DFT results

According to GGA-PBEsol, the (110) surface of Rh5CuAl4 (P4/mmm) (8.4 Å film) has a surface energy per unit area of 2.2 J/m².